- low-density a-InGaZnO4 (ρ = 5.53 g/cm³), In atom (with a share of the trapped electrons; neighbours O at 2.10, 2.20, 2.20 and 2.41 Å; nearest metal Zn at 2.58 Å; 4.55 Å from the defect) at interstitial H (charge -1; as a hydroxyl; nearest metals Zn at 2.4 Å, Zn at 2.5 Å, Zn at 2.7 Å, In at 3.2 Å and Ga at 3.3 Å): DFT (r2SCAN) (remark: not checked against measurements; a learned potential made the glass; it may ionize in a larger cell; metals trap two of the electrons, and in HSE06 such forms are almost never as stable as charge +1; includes a lasting rearrangement of the glass; without the cell's charged background, about 0.2 eV higher per unit of positive charge; with the core hole its sign may differ) initial-state ΔBE(In 1s) vs. the In mean in the defect-free film -0.05 eV, change in the atom's initial-state In 1s binding energy on introducing the defect 0.16 eV
- am-In2O3, In atom (bonded to 6 O; 3.36 Å from the defect) at interstitial H (charge -1; as H on metal; nearest metals In at 1.8 Å, In at 2.0 Å, In at 2.2 Å, In at 3.0 Å and In at 3.4 Å): DFT (r2SCAN) (remark: not checked against measurements; a learned potential made the glass; usually not the lowest form at this charge; includes a lasting rearrangement of the glass; without the cell's charged background, about 0.2 eV higher per unit of positive charge; with the core hole its sign may differ) initial-state ΔBE(In 1s) vs. the In mean in the defect-free film -0.14 eV, change in the atom's initial-state In 1s binding energy on introducing the defect 0.07 eV
- amorphous InGaZnO_x (In/Ga/Zn molar ratio 2/1/1), In atom (bonded to 5 O; to 6 O without the defect; 2.62 Å from the defect) at an O vacancy (charge +2; the missing O was bonded to 3 In and 1 Zn; nearest metals In at 2.4 Å, Zn at 2.5 Å, In at 2.6 Å, In at 2.6 Å and In at 3.4 Å): DFT (r2SCAN) (remark: not checked against measurements; a learned potential made the glass; without the cell's charged background, about 0.2 eV higher per unit of positive charge; with the core hole its sign may differ) initial-state ΔBE(In 1s) vs. the In mean in the defect-free film 0.06 eV, change in the atom's initial-state In 1s binding energy on introducing the defect 0.16 eV
- amorphous In-Ga-Zn oxide (In:Ga:Zn = 1:1:4), In atom (bonded to 6 O; 3.29 Å from the defect) at interstitial H (charge -1; as H on metal; nearest metals In at 1.8 Å, Ga at 2.4 Å, Zn at 2.6 Å, Zn at 2.7 Å and Ga at 3.3 Å): DFT (r2SCAN) (remark: not checked against measurements; a learned potential made the glass; usually not the lowest form at this charge; without the cell's charged background, about 0.2 eV higher per unit of positive charge; with the core hole its sign may differ) initial-state ΔBE(In 1s) vs. the In mean in the defect-free film 0.13 eV, change in the atom's initial-state In 1s binding energy on introducing the defect -0.25 eV
- amorphous In-Ga-Zn oxide (In:Ga:Zn = 3:1:2), In atom (bonded to 5 O; 2.99 Å from the defect) at interstitial H (charge -1; as H on metal; nearest metals Ga at 1.8 Å, In at 1.8 Å, Zn at 2.9 Å, In at 3.0 Å and In at 3.3 Å): DFT (r2SCAN) (remark: not checked against measurements; a learned potential made the glass; usually not the lowest form at this charge; without the cell's charged background, about 0.2 eV higher per unit of positive charge; with the core hole its sign may differ) initial-state ΔBE(In 1s) vs. the In mean in the defect-free film 0.10 eV, change in the atom's initial-state In 1s binding energy on introducing the defect -0.19 eV
- amorphous InGaZnO_x (In/Ga/Zn molar ratio 1/2/1), In atom (bonded to 6 O; 3.80 Å from the defect) at an O vacancy (charge +2; the missing O was bonded to 1 In, 2 Ga and 1 Zn; nearest metals Ga at 2.4 Å, Zn at 2.5 Å, In at 2.5 Å, Ga at 2.8 Å and Ga at 3.6 Å): DFT (r2SCAN) (remark: not checked against measurements; a learned potential made the glass; without the cell's charged background, about 0.2 eV higher per unit of positive charge; with the core hole its sign may differ) initial-state ΔBE(In 1s) vs. the In mean in the defect-free film -0.74 eV, change in the atom's initial-state In 1s binding energy on introducing the defect -0.12 eV
- amorphous InGaZnO_x (In/Ga/Zn molar ratio 2/1/2), In atom (neighbours O at 2.18, 2.28, 2.34, 2.39, 2.40 and 2.46 Å; H at 1.90 Å; nearest metal Ga at 3.04 Å; 1.9 Å from the defect) at interstitial H (charge -1; as H on metal; nearest metals In at 1.9 Å, In at 2.0 Å, Zn at 3.1 Å, Zn at 3.2 Å and In at 3.3 Å): DFT (r2SCAN) (remark: not checked against measurements; a learned potential made the glass; the structure isn't a minimum in HSE06; usually not the lowest form at this charge; without the cell's charged background, about 0.2 eV higher per unit of positive charge; with the core hole its sign may differ) initial-state ΔBE(In 1s) vs. the In mean in the defect-free film 0.41 eV, change in the atom's initial-state In 1s binding energy on introducing the defect 0.48 eV
- amorphous indium-zinc oxide (5:1 In:Zn), In atom (bonded to 6 O; 3.23 Å from the defect) at interstitial H (charge -1; as H on metal; nearest metals In at 1.9 Å, In at 2.0 Å, In at 2.2 Å, In at 3.2 Å and Zn at 3.3 Å): DFT (r2SCAN) (remark: not checked against measurements; a learned potential made the glass; usually not the lowest form at this charge; without the cell's charged background, about 0.2 eV higher per unit of positive charge; with the core hole its sign may differ) initial-state ΔBE(In 1s) vs. the In mean in the defect-free film 0.03 eV, change in the atom's initial-state In 1s binding energy on introducing the defect -0.04 eV
- amorphous indium-gallium oxide (1:1 In:Ga), In atom (neighbours O at 2.05, 2.14, 2.16, 2.19, 2.22 and 2.24 Å; nearest metal Ga at 2.91 Å; 3.42 Å from the defect) at an O vacancy (charge +2; the missing O was bonded to 1 In and 2 Ga; nearest metals Ga at 1.8 Å, In at 2.3 Å, Ga at 2.7 Å, Ga at 2.8 Å and In at 3.2 Å): DFT (r2SCAN) (remark: not checked against measurements; a learned potential made the glass; includes a lasting rearrangement of the glass; without the cell's charged background, about 0.2 eV higher per unit of positive charge; with the core hole its sign may differ) initial-state ΔBE(In 1s) vs. the In mean in the defect-free film -0.68 eV, change in the atom's initial-state In 1s binding energy on introducing the defect -0.44 eV
- amorphous InGaZnO_x (In/Ga/Zn molar ratio 5/1/3), In atom (bonded to 6 O; to 5 O without the defect; 3.86 Å from the defect) at an O vacancy holding one H (charge +1; as H on metal; the missing O was bonded to 1 Ga and 2 Zn; nearest metals Ga at 1.9 Å, Zn at 2.0 Å, Zn at 2.3 Å, In at 3.0 Å and Ga at 3.4 Å): DFT (r2SCAN) (remark: not checked against measurements; a learned potential made the glass; without the cell's charged background, about 0.2 eV higher per unit of positive charge; with the core hole its sign may differ) initial-state ΔBE(In 1s) vs. the In mean in the defect-free film -0.30 eV, change in the atom's initial-state In 1s binding energy on introducing the defect 0.08 eV
- amorphous InGaZnO_x (In/Ga/Zn molar ratio 2/2/1), In atom (bonded to 6 O; 2.67 Å from the defect) at interstitial H (charge -1; as a hydroxyl; nearest metals Ga at 2.6 Å, In at 2.6 Å, Ga at 2.6 Å, In at 2.7 Å and Ga at 3.1 Å): DFT (r2SCAN) (remark: not checked against measurements; a learned potential made the glass; it may ionize in a larger cell; metals trap two of the electrons, and in HSE06 such forms are almost never as stable as charge +1; without the cell's charged background, about 0.2 eV higher per unit of positive charge; with the core hole its sign may differ) initial-state ΔBE(In 1s) vs. the In mean in the defect-free film 0.44 eV, change in the atom's initial-state In 1s binding energy on introducing the defect 0.26 eV
- amorphous In-Ga-Zn oxide (In:Ga:Zn = 2:1:3), In atom (neighbours O at 2.13, 2.13, 2.20, 2.20 and 2.58 Å; H at 1.88 Å; nearest metal In at 3.16 Å; 1.88 Å from the defect) at an O vacancy holding two H (charge 0; as two H on metals; the missing O was bonded to 1 In and 2 Zn; nearest metals Zn at 2.2 Å, In at 2.2 Å, Zn at 2.4 Å, In at 2.9 Å and Zn at 3.2 Å): DFT (r2SCAN) (remark: not checked against measurements; a learned potential made the glass; with the core hole its sign may differ) initial-state ΔBE(In 1s) vs. the In mean in the defect-free film 0.26 eV, change in the atom's initial-state In 1s binding energy on introducing the defect 0.23 eV
- amorphous In-Ga-Zn oxide (In:Ga:Zn = 4:2:3), In atom (bonded to 5 O; to 6 O without the defect; 2.52 Å from the defect) at an O vacancy (charge +2; the missing O was bonded to 2 In, 1 Ga and 1 Zn; nearest metals Ga at 2.1 Å, In at 2.4 Å, In at 2.5 Å, Zn at 2.7 Å and In at 3.0 Å): DFT (r2SCAN) (remark: not checked against measurements; a learned potential made the glass; without the cell's charged background, about 0.2 eV higher per unit of positive charge; with the core hole its sign may differ) initial-state ΔBE(In 1s) vs. the In mean in the defect-free film 0.22 eV, change in the atom's initial-state In 1s binding energy on introducing the defect 0.12 eV
- amorphous indium-zinc oxide (2:1 In:Zn), In atom (bonded to 5 O; to 4 O without the defect; 2.92 Å from the defect) at interstitial H (charge -1; as a hydroxyl; nearest metals In at 2.5 Å, Zn at 2.6 Å, In at 2.7 Å, In at 2.9 Å and In at 2.9 Å): DFT (r2SCAN) (remark: not checked against measurements; a learned potential made the glass; it may ionize in a larger cell; metals trap two of the electrons, and in HSE06 such forms are almost never as stable as charge +1; includes a lasting rearrangement of the glass; without the cell's charged background, about 0.2 eV higher per unit of positive charge; with the core hole its sign may differ) initial-state ΔBE(In 1s) vs. the In mean in the defect-free film 0.15 eV, change in the atom's initial-state In 1s binding energy on introducing the defect -0.09 eV
- amorphous InGaZnO_x (In/Ga/Zn molar ratio 3/1/1), In atom (bonded to 5 O and 1 H; to 6 O without the defect; 1.93 Å from the defect) at an O vacancy holding two H (charge 0; as two H on metals; the missing O was bonded to 2 In and 2 Zn; nearest metals Zn at 1.9 Å, In at 2.2 Å, Zn at 2.5 Å, In at 2.5 Å and Zn at 3.0 Å): DFT (r2SCAN) (remark: not checked against measurements; a learned potential made the glass; with the core hole its sign may differ) initial-state ΔBE(In 1s) vs. the In mean in the defect-free film 0.20 eV, change in the atom's initial-state In 1s binding energy on introducing the defect 0.21 eV
- amorphous indium-zinc oxide (1:3 In:Zn), In atom (bonded to 4 O; to 5 O without the defect; 2.46 Å from the defect) at an O vacancy holding two H (charge +2; as one H on metal and a hydroxyl; the missing O was bonded to 2 In and 2 Zn; nearest metals Zn at 1.8 Å, Zn at 2.3 Å, In at 2.5 Å, In at 2.6 Å and Zn at 2.8 Å): DFT (r2SCAN) (remark: not checked against measurements; a learned potential made the glass; without the cell's charged background, about 0.2 eV higher per unit of positive charge; with the core hole its sign may differ) initial-state ΔBE(In 1s) vs. the In mean in the defect-free film 0.10 eV, change in the atom's initial-state In 1s binding energy on introducing the defect 0.22 eV
- amorphous In-Ga-Zn oxide (In:Ga:Zn = 5:1:6), In atom (neighbours O at 2.03, 2.09, 2.10, 2.16 and 2.37 Å; nearest metal In at 3.09 Å; 2.66 Å from the defect) at interstitial H (charge +1; as a hydroxyl; nearest metals In at 2.6 Å, In at 2.6 Å, In at 2.7 Å, In at 2.8 Å and Zn at 3.5 Å): DFT (r2SCAN) (remark: not checked against measurements; a learned potential made the glass; includes a lasting rearrangement of the glass; without the cell's charged background, about 0.2 eV higher per unit of positive charge; with the core hole its sign may differ) initial-state ΔBE(In 1s) vs. the In mean in the defect-free film 0.27 eV, change in the atom's initial-state In 1s binding energy on introducing the defect 0.36 eV
- amorphous InGaZnO_x (In/Ga/Zn molar ratio 4/1/1), In atom (bonded to 5 O; to 6 O without the defect; 2.45 Å from the defect) at interstitial H (charge -1; as a hydroxyl; nearest metals Ga at 2.3 Å, In at 2.4 Å, In at 2.6 Å, Zn at 2.7 Å and In at 2.7 Å): DFT (r2SCAN) (remark: not checked against measurements; a learned potential made the glass; metals trap two of the electrons, and in HSE06 such forms are almost never as stable as charge +1; without the cell's charged background, about 0.2 eV higher per unit of positive charge; with the core hole its sign may differ) initial-state ΔBE(In 1s) vs. the In mean in the defect-free film 0.16 eV, change in the atom's initial-state In 1s binding energy on introducing the defect 0.25 eV
- amorphous indium-zinc oxide (1:1 In:Zn), In atom (bonded to 5 O; 3.91 Å from the defect) at an O vacancy holding two H (charge 0; as two H on metals; the missing O was bonded to 4 In; nearest metals In at 2.1 Å, In at 2.2 Å, In at 2.2 Å, In at 2.3 Å and Zn at 3.5 Å): DFT (r2SCAN) (remark: not checked against measurements; a learned potential made the glass; with the core hole its sign may differ) initial-state ΔBE(In 1s) vs. the In mean in the defect-free film 0.07 eV, change in the atom's initial-state In 1s binding energy on introducing the defect -0.01 eV
- amorphous InGaZnO_x (In/Ga/Zn molar ratio 10/1/1), In atom (bonded to 6 O; 3.41 Å from the defect) at an O vacancy holding one H (charge +1; as H on metal; the missing O was bonded to 3 In; nearest metals In at 2.0 Å, In at 2.3 Å, In at 2.4 Å, In at 3.1 Å and In at 3.6 Å): DFT (r2SCAN) (remark: not checked against measurements; a learned potential made the glass; without the cell's charged background, about 0.2 eV higher per unit of positive charge; with the core hole its sign may differ) initial-state ΔBE(In 1s) vs. the In mean in the defect-free film -0.18 eV, change in the atom's initial-state In 1s binding energy on introducing the defect -0.20 eV
- amorphous indium-gallium oxide (3:1 In:Ga), In atom (bonded to 4 O; to 5 O without the defect; 2.52 Å from the defect) at an O vacancy (charge +2; the missing O was bonded to 4 In; nearest metals In at 2.4 Å, In at 2.5 Å, In at 2.6 Å, In at 3.1 Å and In at 3.2 Å): DFT (r2SCAN) (remark: not checked against measurements; a learned potential made the glass; includes a lasting rearrangement of the glass; without the cell's charged background, about 0.2 eV higher per unit of positive charge; with the core hole its sign may differ) initial-state ΔBE(In 1s) vs. the In mean in the defect-free film 0.20 eV, change in the atom's initial-state In 1s binding energy on introducing the defect -0.01 eV